AM05 gives Hf2TiNi4Ge4 in Immm a density of states within about 0.4 eV of the Fermi level of 0.460 states/eV per atom. r²SCAN+rVV10 predicts that AsSb₂Te₄ in R-3m has a density of states within about 0.2 eV of the Fermi level of 0.503 states/eV per atom. MACE-MPA-0 (machine-learned potential) gives Cs₃AgGe₄ in Pmmn a formation energy of -0.2 eV per atom. GAM predicts that PbMgSe₂ in Cm (remark: doubtful: it includes the strain energy of another functional's geometry) has a formation energy of -0.5 eV per atom. LDA predicts that LaVS₄ in I4₁/a has a volume of 22 Å³ per atom. HSE06 gives AgC₂N₃ in Pnma (-2.4% biaxial strain in the (100) plane) a calculated smallest direct gap of 5.000 eV. r2SCAN predicts that PtNi₂In₄ in R-3m (+1.5% uniaxial strain along [0001]) has a density of states within about 0.2 eV of the Fermi level of 0.515 states/eV per atom, an energy relative to the unstrained cell of 0.566 meV/atom and a uniaxial stress, positive in tension of 0.660 GPa. EAM (force field) gives WAu₅ in P-62m (+2.4% biaxial strain in the (0001) plane) an energy relative to the unstrained cell of 11.95 meV/atom and a mean in-plane stress, positive in tension of 4.330 GPa. HSE06 predicts that Sn₂TiS₃Te₃ in P3m1 (remark: doubtful: it includes the strain energy of another functional's geometry) has a formation energy of -0.5 eV per atom. HSE06 predicts that Mg2CdHg3O6 in C2/m has an electron effective mass of 0.45 electron masses. PBEsol gives MnFeNi₆ in P4/mmm (+2.4% shear strain between [110] and [001]) a magnetic moment of 1.2 μB per atom. r2SCAN gives CoAuCuBi3 in P-3m1 (-2.4% biaxial strain in the (11-20) plane, other dimensions held) a density of states within about 0.4 eV of the Fermi level of 0.561 states/eV per atom, an energy relative to the unstrained cell of 16.95 meV/atom and a mean in-plane stress, positive in tension of -5.351 GPa.